{"compound": "ZrMoN", "space_group": "P4/nmm", "system": "wavelength: 633, thickness: 10", "method": "r2SCAN, from the optical spectrum", "intraband plasma frequency [eV]": 5.03}
{"compound": "Zr3Ti2Si3", "space_group": "P63/mcm", "system": "wavelength: 633, thickness: 10", "method": "r2SCAN, from the optical spectrum", "intraband plasma frequency [eV]": 2.27}
{"compound": "Hf2GaSb3", "space_group": "P-4m2", "system": "wavelength: 633, thickness: 10", "method": "r2SCAN+rVV10, from the optical spectrum", "intraband plasma frequency [eV]": 4.16}
{"compound": "ScTi2N3", "space_group": "Immm", "system": "wavelength: 633, thickness: 10", "method": "r2SCAN, from the optical spectrum", "intraband plasma frequency [eV]": 6.08}